First-principles data

1. CaGeP2 (I-42d): PET-OMAD-S (machine-learned potential) (remark: without LO-TO splitting) highest Γ-point phonon frequency 398 cm-1
2. ScInN2 (P4/nmm): DFT (PBEsol) (remark: without LO-TO splitting) highest Γ-point phonon frequency 587 cm-1
3. GaAl2B2Sb5 (R3m), uniaxial strain ε = -1.5% along [0001]: DFT (PBEsol) (remark: without LO-TO splitting) highest Γ-point phonon frequency 577 cm-1
4. Ca4SeTe3 (Cmmm), uniaxial ε_[010] = +3%, ε⊥ = 0: DFT (r2SCAN) (remark: without LO-TO splitting) highest Γ-point phonon frequency 235 cm-1
5. silver platinum gallium germanide Ag4Pt2GaGe (P-6m2): DFT (PBEsol) (remark: without LO-TO splitting) highest Γ-point phonon frequency 219 cm-1
6. AuIn2AsTe2 (I-4m2): PBEsol+D3 (remark: without LO-TO splitting) highest Γ-point phonon frequency 215 cm-1
7. Ca4As2BrI (R-3m), under +3% shear between [11-20] and [1-100]: DFT (r2SCAN) (remark: without LO-TO splitting) highest Γ-point phonon frequency 239 cm-1
8. Mg2LiAlSe4 (Cm): DFT (r2SCAN) (remark: without LO-TO splitting) highest Γ-point phonon frequency 408 cm-1